First-principles data

crystal  space group  case  functional  remark  result
aqueous [Ga(C2H3N3)2(H2O)4]³⁺  -  octahedral, singlet, ligand bound by 2 ring N, protonated at ring N ×2; ligand, in any protonation state: 1,2,4-triazole  ωB97M-V/SMD//B3LYP-D4 with no outer waters  -  intrinsic atomic orbital charge on Ga 1.32 e; mean intrinsic atomic orbital charge per 1,2,4-triazole ligand 0.39 e; mean intrinsic atomic orbital charge per water ligand 0.23 e; intrinsic atomic orbital charge on the most positive H 0.453 e
elementary step CH3CH2C(O)CHCHC* + O* → CH3CHC(O)CHCHC* + OH* on Rh(211)  -  -  harmonic transition-state theory on RPBE//rev-vdW-DF2  -  log10 of the forward rate constant in s⁻¹ (200 °C, per site at unit coverages) 4.6; log10 of the forward rate constant in s⁻¹ (300 °C, per site at unit coverages) 6.2; log10 of the forward rate constant in s⁻¹ (400 °C, per site at unit coverages) 7.3; log10 of the backward rate constant in s⁻¹ (300 °C, per site at unit coverages) 3.7
gas-phase ion-pair formation e⁻ + Ir(CNMe) → Ir⁺ + CNMe⁻ (as loosely held pieces) + e⁻  -  CNMe: methyl isocyanide  CCSD(T)//ωB97X-D3(BJ)  not checked against measurements; some of this molecule's thresholds have a large triples correction; a ground state's spin is unsure  thermochemical threshold energy at 0 K 11.59 eV
wurtzite Al0.83Sc0.17N containing 12.5 at.% indium relative to total cations  -  zero pressure, single Al34Sc8In6N48 SQS realization, uniform (no nucleation or domain walls) switching through the layered hexagonal structure  r2SCAN+rVV10  not checked against measurements  switching barrier 194.2 meV per formula unit; energy of the reversed state relative to the start, with the dopants left in place 3.2 meV per formula unit; spontaneous polarization (half the charge switched along c) 121.5 μC/cm²
individual Al ad-atom on Al(111) whose topmost layer has one in four atoms replaced by Zn  -  -  transition-state theory on r2SCAN+rVV10  not checked against measurements; the added element's arrangement is assumed  rate per path of hopping in the easiest direction (25 °C) 2.3e+10 s⁻¹; rate per path of hopping in the easiest direction (100 °C) 6.4e+10 s⁻¹
HfO2 (polar orthorhombic, Pca2_1) co-doped with Y on 3.12% and Sc on 3.12% of cation sites, with charge-compensating vacancies on 1.56% of the O sublattice  -  cell relaxed to zero stress, single Hf30YScO63 SQS, all units switched together via the tetragonal structure  HSE06 on r2SCAN+rVV10 geometries  -  calculated band gap (at the transition state) 5.58 eV
trigonal Te  P3121  C on Te's site  r2SCAN+rVV10 with HSE06 band edges  a further charge may be stable; this method missed its lab check  highest stable charge 0.00 e
Pt2Al3  P-3m1  -  r2SCAN + spin-orbit coupling  not checked against measurements  squared Drude plasma energy (along a) 34.3 eV²; squared Drude plasma energy (along c) 15.8 eV²
SbI3-adsorbed α-cristobalite SiO2 (101) surface, 4.9 single silanol groups/nm²  -  molecularly adsorbed at 0.61 per nm²  HSE06-D3//r2SCAN+rVV10  the same calculation in r2SCAN+rVV10 missed its lab check  adsorption energy (negative if bound) -1.04 eV
Co(0001) carrying one adatom  -  reaction Co* + CH3COOH(g) → Co(CH3COO)(g) + 0.5 H2(g) at the added Co atom (originally bonded to 3 Co), 1.31 nm² supercell  r2SCAN+rVV10  not checked against measurements; its electronic state is in doubt  overall reaction energy per atom removed 2.75 eV
Si dangling bond (backed by three O) with added CH3 near the interface of SiO2 on Si(001)  -  depth in a-SiO2 = 3.1 Å, relative to interface 1  HISS  one site in one model; the site was built around H, so may be tight; a lower structure may be missing; not checked against measurements  binding energy (positive if bound) relative to a free CH3 radical (charge 0 before and after) 4.25 eV; binding energy (positive if bound) relative to a free CH3 radical (Fermi level at the VBM of Si) 3.83 eV; binding energy (positive if bound) relative to a free CH3 radical (Fermi level at mid-gap of Si) 4.25 eV; binding energy (positive if bound) relative to a free CH3 radical (Fermi level at the CBM of Si) 4.25 eV
zincite (zinc monoxide)  -  As atom occupying an O lattice site, uncharged, spin magnetic moment 1 μB  DFT (PBEsol)  -  distance from As to Zn (the 2 nearest Zn) 2.30 Å; distance from As to Zn (the 3rd nearest Zn) 2.31 Å; distance from As to Zn (the 4th nearest Zn) 2.34 Å
(110)-oriented silicon with hydrogen surface termination outside the reaction site  -  cell's unreacted Si-H bonds (9, held in place) around the step GeH3* → GeH* + H2(g) (at two bonded surface atoms (Ge-GeH3 and Ge-H)), 1.3 nm² surface cell  PBEsol Born charges  not checked against measurements; rough, from few k-points  summed infrared intensity of their stretches (before the step, field normal to the surface) 55 km/mol
hydroxylated m-ZrO2(-111) slab carrying 4.5 bridging OH per nm²  -  reaction [C4H9S]* + Ru(EtCp)2 → EtCp* + [C4H9S]Ru(EtCp)* (Ru(EtCp)2 = bis(ethylcyclopentadienyl)ruthenium) at a full inhibitor layer of butanethiol (bound by BuSH + OH* → C4H9S* + H2O; 3.0 per nm²), less one molecule per cell,, surface cell area 1.33 nm²  optB88-vdW//r2SCAN+rVV10  not checked against measurements; from a constrained structure, not a true saddle  transition-state energy (relative to the separated reactants) 0.74 eV; activation barrier (from the adsorbed state) 2.08 eV
amorphous InGaZnO4 with a low mass density of 4.75 g cm⁻³  -  Ga atom (bonded to 4 O; 3.66 Å from the defect) at interstitial H (charge -1; as H on metal; nearest metals In at 1.8 Å, Ga at 3.0 Å, Ga at 3.0 Å, In at 3.0 Å and Zn at 3.1 Å)  LAK on r2SCAN geometries  such values missed their lab check; a learned potential made the glass; usually not the lowest form at this charge  quadrupole coupling C_Q of ⁷¹Ga 19.8 MHz
AlN(0001) with OH and H2O coadsorbed in a 3:1 ratio and occupying all top-layer Al sites  -  band of the torsion of OH2 bonded to Al (mixed with the Al-O stretch of OH bonded to Al; bend of OH bonded to Al; one mode per cell), 1.0 nm² surface cell  r2SCAN+rVV10  not checked against measurements; the slab has an unscreened polarization field; noisy force constants  infrared intensity (per cell, field normal to the surface) 4.6 km/mol